formula & case & functional & remark & result \\
\hline
interstitial oxygen at the coincidence boundary between the (110) face of tetragonal WSi₂ and the N-terminated TiN(111) surface & area per solute 0.71 nm², supercell with 4:9 surface cells, rotation angle 0.2°, in-plane strains in TiN of 1.2% and 0.4% & RPBE & not checked against measurements; an idealized interface, with no sites tried inside the TiN & segregation energy from an interstitial site in bulk WSi2 (negative if bound) (most stable site) -3.87 eV \\
gaseous C2Cl4 & name: tetrachloroethylene & PBE0-D3(BJ)//ωB97X-D3(BJ) & not checked against measurements & anion vertical detachment energy 2.96 eV \\
hydroxylated α-Al₂O₃(0001) (15.3 bridging OH/nm²) & surface O atom (bonded to Al, and to P of the adsorbate; accepting an H bond from O; 0.3 Å above the adsorbate-free surface's top heavy atom) beside reacted PCl3 (split into Cl2P (on O) and HCl (with H from the slab, with no bond to the surface)), surface coverage 0.73 nm⁻² & HSE06 ΔSCF on r2SCAN+rVV10 geometries & its lab check passed, but had no case like this; other products may be lower & core-level O 1s binding energy (from the vacuum level of the adsorbate-free surface, calibrated to one measured line) 535.88 eV; core-level O 1s binding-energy shift (relative to the substrate's own line) 1.72 eV \\
the aqueous conversion of [TiF3(H2O)3] (octahedral, doublet) to [TiF3(H2O)2] (trigonal bipyramidal, doublet) & balanced by liquid water & LC-ωPBE-D3(BJ)/SMD//B3LYP-D4 with no outer waters & not checked against measurements & standard Gibbs energy change at 25 °C 12.4 kJ/mol \\
amorphous Si₃N₄ slab bearing 4.3 NH₂ and 4.3 NH per square nanometer of surface & etch step (*N)3Si(NH2) + HF(g) + H2O(g) → (*N)2SiF(NH2) + *NH + H2O(g) (HF breaking the Si-N back bond, with H2O as the proton's relay), at the silicon atom originally bound to nitrogen at 1.73, 1.73, 1.79 and 1.79 Å, with the 1.79 Å bond being cleaved, 1.16 nm² slab model & r2SCAN+rVV10 & one patch of a glass that a learned potential made; one site of one small amorphous model; the surface is metastable, as it has a lower form & zero-point correction to the activation barrier (from the adsorbed state) 0.03 eV; zero-point correction to the transition-state energy (relative to the separated reactants) 0.21 eV; zero-point correction to the co-adsorption energy of both molecules before reaction 0.19 eV \\
bare RuAl(110) & surface Ru atom (bonded to 6 Al and 4 Ru, and to Si of the adsorbate; level with the adsorbate-free surface's top heavy atom) beside reacted SiCl4 (split into Cl2Si (on Ru) and 2 × Cl (on Al and Ru)), coverage 1.00 per nm² & r2SCAN ΔSCF on r2SCAN+rVV10 geometries & its lab check passed, but had no case like this; other products may be lower & core-level Ru 3d5/2 binding-energy shift (relative to the substrate's own line) 0.39 eV; initial-state part of the Ru 3d5/2 shift (relative to the substrate's own line) 0.23 eV; final-state (screening) part of the Ru 3d5/2 shift (relative to the substrate's own line) 0.16 eV \\
glassy InGaZnO₄ & In atom (bonded to 5 O; to 6 O without the defect; 2.33 Å from the defect) at an O vacancy (charge +2; the missing O was bonded to 1 In, 2 Ga and 1 Zn; nearest metals Ga at 2.2 Å, Ga at 2.2 Å, In at 2.3 Å, Zn at 2.7 Å and In at 3.3 Å) & HSE06 on r2SCAN geometries & such values missed their lab check, which had only other elements; a learned potential made the glass & quadrupole coupling C_Q of ¹¹⁵In -131 MHz \\
ZB Al₀.₇₅Sc₀.₂₅N containing 33.3% gallium (cation basis) & stress-free, Al₂₀Ga₁₆Sc₁₂N₄₈ SQS supercell, one configuration & r2SCAN meta-GGA & the same calculation in HSE06 missed its lab check & calculated band gap (counting any defect levels) 3.47 eV \\
the gas-phase dissociative electron attachment e⁻ + BaI2 → BaI + I⁻ & - & PBE0-D3(BJ)//ωB97X-D3(BJ) & not checked against measurements & thermochemical threshold energy at 0 K 0.79 eV \\
a-In-Ga-Zn-O (In:Ga:Zn = 3:2:1) containing an O_i defect & at a site where it rests at charge 0 as a peroxide ion, with O bonded to Zn at 2.10 Å, In at 2.13 Å, In at 2.37 Å, and O bonded to Ga at 2.08 Å, In at 2.27 Å, In at 2.58 Å, Fermi level at the conduction band minimum, against ½O2 & HSE06 hybrid DFT & a learned potential made the glass; not checked against measurements, and a related check on crystals missed; a single hole may be bound too weakly; one site in one model & formation energy (charge -1) 0.85 eV \\
a-SiO₂ (4.1 OH/nm²) & MoO2Cl2 adsorbed on a full inhibitor layer of methanesulfonic acid (bound by MeSO3H + OH* → CH3SO3* + H2O; 3.4 per nm²), less one molecule per cell,, lateral cell area: 1.45 nm² & transition-state theory on ωB97M-V//r2SCAN+rVV10 & not checked against measurements; one patch of a glass that a learned potential made; the slab has a lower form; with estimated vibrations & Arrhenius activation energy of molecular desorption (400 °C) 0.59 eV; log10 of the rate constant of molecular desorption in s⁻¹ (250 °C) 10.7; log10 of the rate constant of molecular desorption in s⁻¹ (400 °C) 12.0; log10 of the rate constant of molecular desorption in s⁻¹ (550 °C) 12.8 \\
gaseous W(CO)(PH3)⁻ & doublet, anion of: carbonyl(phosphine)tungsten & r2SCAN-D4//ωB97X-D3(BJ) & - & electronic energy of the quartet relative to the doublet 0.15 eV \\